DFT results

Task: estimate the r2SCAN+rVV10 result for the reaction OH* + CF3COOH → O2CCF3* + H2O (surface group's replacement) on amorphous SiO2 with an areal OH density of 4.1 groups/nm² (surface cell area 1.45 nm²) (remark: not checked against measurements; one patch of a glass that a learned potential made).
Answer: activation barrier (from the adsorbed state) 1.10 eV, transition-state energy (relative to the separated reactants) 0.07 eV and reverse barrier (from the adsorbed products) 0.55 eV

Task: estimate the optB88-vdW//rev-vdW-DF2 result for CF3C(O)CC(CF)O on Cu(111) (remark: the same calculation in rev-vdW-DF2 missed its lab check).
Answer: formation energy (against H2O(g), CH4(g), HF(g) and H2(g)) 10.65 eV

Task: estimate the r²SCAN result for SiGe (F-43m) with Sb on 3.7% of the Ge sites (8.7×10²⁰ cm⁻³) (ordered alloy, periodic array of neutral dopants, at the undoped r2SCAN lattice, no spin-orbit coupling) (remark: not checked against measurements).
Answer: Fermi level above the conduction band edge 0.260 eV

Task: estimate the rev-vdW-DF2 result for BHOC(CH3)(CHC(CH3)(O))/Mo(111).
Answer: longest O-C bond length within the adsorbate 1.46 Å and longest C-C bond length within the adsorbate 1.52 Å

Task: estimate the r2SCAN-D4//ωB97X-D3(BJ) result for the gas-phase dissociative electron attachment e⁻ + Zr(OtBu)2 → Zr(OtBu)⁻ + OtBu (remark: not checked against measurements).
Answer: thermochemical threshold energy at 0 K 4.49 eV

Q: What does DLPNO-CCSD(T)/CBS//B3LYP-D4 plus ωB97M-V/SMD solvation give for the solution-phase reaction CH3C(O)OOH + SiF2(SiH3)2 → CH3COOH + SiF2(SiH3)(OSiH3) (solvent: water) (in pure water, 1 M undissociated molecules, continuum solvation only) (remark: checked against only a few measurements)?
A: The Gibbs energy of reaction at 25 °C is -561.4 kJ/mol.

Q: What does r2SCAN+rVV10 give for SiH2 adsorbed on the clean m-HfO2(-111) surface (non-dissociative adsorption, θ = 0.76 nm⁻²) (remark: a bond of the surface opens)?
A: The net Bader charge on the adsorbate is 1.63 e and the vacuum level shift on adsorption is -0.16 eV.

Task: estimate the scalar-relativistic LDA result for a neutral Co atom interacting with a neutral W atom in vacuum (lowest electronic state found, relative to the separated-atom limit) (remark: not checked against measurements; lacks spin-orbit coupling, which matters here).
Answer: interaction energy (1.6 Å apart) -1.277 eV, interaction energy (1.8 Å apart) -4.209 eV and interaction energy (2 Å apart) -4.526 eV

Task: estimate the LAK on r2SCAN geometries result for an O atom (bonded to 2 In, 1 Ga and 1 Zn; 3.94 Å from the defect) at interstitial H (charge -1; as H on metal; nearest metals In at 1.8 Å, In at 1.9 Å, Ga at 3.1 Å, Ga at 3.3 Å and In at 3.3 Å) in amorphous phase of In-Ga-Zn-O with 10:1:1 cation stoichiometry (remark: such values missed their lab check; a learned potential made the glass; usually not the lowest form at this charge; includes a lasting rearrangement of the glass).
Answer: quadrupole coupling C_Q of ¹⁷O -2.82 MHz

Q: What does PBEsol (partly with r2SCAN force constants) + T-matrix and Boltzmann transport give for substitutional Zn (Zn_C) in cubic diamond (carbon) (-2 charge state, excluding phonon scattering by free carriers) (remark: the same calculation in r2SCAN missed its lab check on dopants that give free carriers; rough, as it's largely extrapolated to long waves; from a small supercell, whose images affect the defect strongly)?
A: The lattice thermal conductivity at 300 K (1e21 defects/cm³) is 170 W/(m K).

Task: estimate the ωB97M-V//ωB97X-D3(BJ) result for the silyl-transfer reaction BCl3 + SiH4 → BCl2SiH3 + HCl in the gas phase.
Answer: Eckart tunneling factor at the highest transition state (100 °C) 1.8, Eckart tunneling factor at the highest transition state (200 °C) 1.4, Eckart tunneling factor at the highest transition state (300 °C) 1.3 and Eckart tunneling factor at the highest transition state (400 °C) 1.2

Q: What does r2SCAN+rVV10 give for fluorine adatom on the clean RuAl (110) surface (areal density of adsorbates: 1.00 nm⁻²)?
A: The shortest bond from adsorbate F to surface Ru is 2.41 Å and the shortest bond from adsorbate F to surface Al is 1.76 Å.

Q: What does CCSD(T)//ωB97X-D3(BJ) give for the gas-phase electron-impact dissociative ionization e + PF5 → PF4⁺ + F + 2e (remark: not checked against measurements)?
A: The thermochemical threshold energy at 0 K is 13.11 eV.

Q: What does harmonic transition-state theory on rev-vdW-DF2 give for CH2CH2CHC* → CHCH2CHC* + H* on Ir(211) (remark: this method missed its lab check on barriers)?
A: The log10 of the forward rate constant in s⁻¹ (200 °C) is 10.0, the log10 of the forward rate constant in s⁻¹ (300 °C) is 10.5, the log10 of the forward rate constant in s⁻¹ (400 °C) is 10.9 and the log10 of the backward rate constant in s⁻¹ (300 °C, per site at unit coverages) is 6.8.

Task: estimate the ωB97M-V//ωB97X-D3(BJ) result for the gas-phase dissociative electron attachment e⁻ + SnF2(NH2)2 → SnF(NH2)2⁻ + F (remark: not checked against measurements).
Answer: thermochemical threshold energy at 0 K 2.29 eV

Q: What does RPBE//r2SCAN+rVV10 give for the reaction Hacac → C5H7O2* + H* (by C-H scission, with the H going to the surface's N; Hacac = acetylacetone (enol)) on clean (100) surface of TiN (1.16 nm² surface unit cell) (remark: not checked against measurements)?
A: The reaction energy (from the separated reactants to the adsorbed products) is 0.80 eV.